DFT results

formula  space group  method  result
RbGaPo2  I4/mcm  r2SCAN+rVV10  nearest neighbours (Ga–Po) 2.75 Å; nearest neighbours (Rb–Rb) 3.60 Å
orthorhombic La₂Pt₄In₅  Fmmm  DFT (r2SCAN)  nearest neighbours (Pt–In) 2.69 Å; nearest neighbours (La–Pt) 3.28 Å
tetragonal BaCa₂MgPt  P4/mmm  DFT (r2SCAN)  nearest neighbours (Mg–Pt) 2.69 Å; nearest neighbours (Ca–Pt) 2.81 Å; nearest neighbours (Ba–Ca) 3.89 Å
monoclinic Mg₂BeCl₆  C2/c  r2SCAN+rVV10  nearest neighbours (Be–Cl) 2.03 Å; nearest neighbours (Mg–Cl) 2.34 Å
orthorhombic Fe₆CoIr  Cmmm  DFT (r2SCAN)  nearest neighbours (Fe–Co) 2.47 Å; nearest neighbours (Fe–Fe) 2.49 Å; nearest neighbours (Fe–Ir) 2.51 Å
U2V2O11  P21/c  DFT (r2SCAN)  nearest neighbours (V–O) 1.67 Å; nearest neighbours (U–O) 1.76 Å
monoclinic Ca₂Ir₂Sn₃  C2/m  DFT (r2SCAN)  nearest neighbours (Ir–Sn) 2.69 Å; nearest neighbours (Ca–Ir) 3.00 Å
rhombohedral YCo₂Ga  R3̄m  DFT (r2SCAN)  nearest neighbours (Co–Ga) 2.40 Å; nearest neighbours (Y–Co) 2.67 Å
Sr2Au2In3  C2/m  DFT (r2SCAN)  nearest neighbours (Au–In) 2.81 Å; nearest neighbours (Sr–Au) 3.30 Å
orthorhombic Y₆MgFe₂  Immm  DFT (r2SCAN)  nearest neighbours (Fe–Fe) 2.23 Å; nearest neighbours (Y–Fe) 2.88 Å; nearest neighbours (Y–Mg) 3.13 Å
tetragonal NH₄AuWSe₄  I4̄  r2SCAN+rVV10  nearest neighbours (N–H) 1.03 Å; nearest neighbours (W–Se) 2.35 Å; nearest neighbours (Au–Se) 2.59 Å
tetragonal MgZr₂Cu₂  P4₂/mnm  DFT (r2SCAN)  nearest neighbours (Cu–Cu) 2.57 Å; nearest neighbours (Zr–Cu) 2.69 Å; nearest neighbours (Mg–Cu) 2.92 Å
triclinic C₁₃H₁₆N₂O₅  P1̄  r2SCAN+rVV10  nearest neighbours (H–N) 1.01 Å; nearest neighbours (C–H) 1.08 Å; nearest neighbours (C–O) 1.22 Å; nearest neighbours (O–N) 1.22 Å; nearest neighbours (C–C) 1.38 Å
YCu2F6  C2/m  DFT (r2SCAN)  nearest neighbours (Cu–F) 1.96 Å; nearest neighbours (Y–F) 2.20 Å
tetragonal TbPaGe₂O₈  I4̄m2  DFT (r2SCAN)  nearest neighbours (Ge–O) 1.75 Å; nearest neighbours (Pa–O) 2.24 Å; nearest neighbours (Tb–O) 2.28 Å
Y4Rh2Pd  I-42d  DFT (r2SCAN)  nearest neighbours (Y–Rh) 2.74 Å; nearest neighbours (Y–Pd) 2.82 Å
triclinic SrAg(HF₂)F₄  P1̄  DFT (r2SCAN)  nearest neighbours (H–F) 1.15 Å; nearest neighbours (Ag–F) 1.91 Å; nearest neighbours (Sr–F) 2.49 Å
monoclinic BaPd₂Si₂  C2/c  DFT (r2SCAN)  nearest neighbours (Pd–Si) 2.37 Å; nearest neighbours (Ba–Si) 3.37 Å
RbBe2MoF8  R-3  r2SCAN+U  nearest neighbours (Be–F) 1.48 Å; nearest neighbours (Mo–F) 2.07 Å; nearest neighbours (Rb–F) 2.92 Å
orthorhombic Na₂LaSbS₄  Imma  DFT (r2SCAN)  nearest neighbours (Sb–S) 2.78 Å; nearest neighbours (La–S) 2.88 Å; nearest neighbours (Na–S) 2.91 Å
rhombohedral Li₄Dy₃TmS₈  R3̄m  DFT (r2SCAN)  nearest neighbours (Tm–S) 2.70 Å; nearest neighbours (Dy–S) 2.72 Å; nearest neighbours (Li–S) 2.72 Å
olivine Er₂ZnS₄  -  DFT (r2SCAN)  nearest neighbours (Zn–S) 2.28 Å; nearest neighbours (Er–S) 2.69 Å
Sc2CrCo5B2  P4/mbm  DFT (r2SCAN)  nearest neighbours (Co–B) 2.06 Å; nearest neighbours (Cr–Co) 2.50 Å; nearest neighbours (Sc–B) 2.50 Å
Cs3K2AgCl6  C2/m  r2SCAN+rVV10  nearest neighbours (Ag–Cl) 2.85 Å; nearest neighbours (K–Cl) 3.11 Å; nearest neighbours (Cs–Cl) 3.36 Å